When CdSnS2 (P4mm) is calculated with DFT-LDA, the mean carrier speed at the Fermi energy is 3.979 10⁵ m/s.
We ran DFT-LDA on nickeline (NiAs) (external pressure of 10 GPa) (remark: doubtful) and found that its mean carrier speed at the Fermi energy is 5.960 10⁵ m/s.
When NbRu2Ti (Fm-3m) is calculated with DFT (PBEsol), the mean carrier speed at the Fermi energy is 3.422 10⁵ m/s.
When IrPt2 (Immm) (+1% biaxial strain in the (001) plane) is calculated with revTPSS, the mean carrier speed at the Fermi energy is 3.538 10⁵ m/s.
When 4H-Au (P63/mmc) is calculated with r2SCAN meta-GGA (remark: doubtful), the mean carrier speed at the Fermi energy is 14.04 10⁵ m/s.
We ran WC on L12 Ni3Fe (Pm-3m) (remark: doubtful) and found that its mean carrier speed at the Fermi energy is 2.961 10⁵ m/s.
We ran DFT-LDA on AgAuCuIn (P3m1) (remark: doubtful) and found that its mean carrier speed at the Fermi energy is 10.25 10⁵ m/s.
When NiAl2 (P-3m1) (under uniaxial strain of -1.6% in the [0001] direction) is calculated with DFT (PBEsol) (remark: doubtful), the mean carrier speed at the Fermi energy is 5.936 10⁵ m/s.
When Ru2FeSi (Fm-3m) (on the lattice of Ru2GeSi) is calculated with DFT (PBE), the mean carrier speed at the Fermi energy is 3.272 10⁵ m/s, the spin polarization near the Fermi level is 59.23 %, the maximum site-projected spin moment is 2.989 μB, the ħω_p (directional average) is 4.183 eV and the product of resistivity and electron mean free path, averaged over directions is 11.22 10⁻¹⁶ Ω m². In the lab, unstrained Ru2FeSi (Heusler, L21/B2, Fm-3m) shows an ordered moment of 3.7 μB (for Fe, 4.2 K).
We ran PBE+D3(BJ) on CuSbTe2 (P-4m2) (remark: doubtful) and found that its mean carrier speed at the Fermi energy is 6.115 10⁵ m/s.
When MnVC2 (P-6m2) is calculated with DFT-LDA (remark: doubtful), the mean carrier speed at the Fermi energy is 2.430 10⁵ m/s.
When PdAu (R-3m) (+0.5% isotropic strain within the (0001) plane) is calculated with DFT (PBE), the mean carrier speed at the Fermi energy is 5.002 10⁵ m/s.
We ran DFT (PBE) on InS (P63mc) and found that its mean carrier speed at the Fermi energy is 3.987 10⁵ m/s.
When LuPd2 (I4/mmm) is calculated with DFT-LDA (remark: doubtful), the mean carrier speed at the Fermi energy is 3.931 10⁵ m/s.
We ran r2SCAN meta-GGA on hcp Mn (remark: doubtful) and found that its mean carrier speed at the Fermi energy is 3.001 10⁵ m/s.
We ran LDA (VWN) on ZrTiN2 (P-6m2) (remark: doubtful) and found that its mean carrier speed at the Fermi energy is 4.278 10⁵ m/s.
When γ-Cu3Sn (Fm-3m) (at 3 GPa) is calculated with DFT-LDA, the mean carrier speed at the Fermi energy is 12.64 10⁵ m/s.
When ZrHfN2 (P-6m2) (on the lattice of ZrTiN2) is calculated with LDA (VWN) (remark: doubtful), the mean carrier speed at the Fermi energy is 5.236 10⁵ m/s.
We ran DFT (PBE) on Li2MgSn (P4/mmm) (remark: doubtful) and found that its mean carrier speed at the Fermi energy is 9.775 10⁵ m/s.
When Ni3Si (Pm-3m) (-1% biaxial strain in the (001) plane) is calculated with AM05, the mean carrier speed at the Fermi energy is 1.687 10⁵ m/s, the strain energy Es is 1.855 meV/atom and the ⟨σ∥⟩ (tension positive) is -3.156 GPa.
When Na (P63/mmc) is calculated with DFT (PBEsol) (remark: doubtful), the mean carrier speed at the Fermi energy is 10.61 10⁵ m/s.
When MoW2 (Fmmm) is calculated with DFT (PBEsol) (remark: doubtful), the mean carrier speed at the Fermi energy is 7.861 10⁵ m/s and the product of resistivity and electron mean free path, averaged over directions is 7.409 10⁻¹⁶ Ω m².
We ran WC on ZrN (P63/mmc) (remark: doubtful) and found that its mean carrier speed at the Fermi energy is 4.614 10⁵ m/s.
When L12 TiPd3 (Pm-3m) is calculated with DFT-LDA, the mean carrier speed at the Fermi energy is 2.365 10⁵ m/s.
We ran DFT (PBE) on BiSb (P63mc) and found that its mean carrier speed at the Fermi energy is 3.481 10⁵ m/s.
We ran DFT (PBE) on InWO2 (R-3m) (remark: doubtful) and found that its mean carrier speed at the Fermi energy is 6.371 10⁵ m/s.
We ran PBE+D3(BJ) on CuSe3 (P4/mmm) and found that its mean carrier speed at the Fermi energy is 11.69 10⁵ m/s.
When Nb2AsP (Imm2) (+1% biaxial strain in the (100) plane) is calculated with DFT (PBEsol) (remark: doubtful: the k-mesh, or the interpolation on it, may be too coarse), the mean carrier speed at the Fermi energy is 3.320 10⁵ m/s.
When alpha-Ta2C (-2.4% isotropic strain within the (0001) plane) is calculated with r2SCAN meta-GGA (remark: doubtful), the mean carrier speed at the Fermi energy is 4.050 10⁵ m/s.
When TaZrSi2 (R-3m) (+2% isotropic strain within the (0001) plane) is calculated with DFT (PBEsol) (remark: doubtful), the mean carrier speed at the Fermi energy is 5.408 10⁵ m/s.
We ran PBE+D3(BJ) on Ag2Hg (P-6m2) (remark: doubtful) and found that its mean carrier speed at the Fermi energy is 12.45 10⁵ m/s.
When PtSe2 (P-3m1) (on the lattice of PtS2) is calculated with DFT-LDA (remark: doubtful), the mean carrier speed at the Fermi energy is 5.372 10⁵ m/s.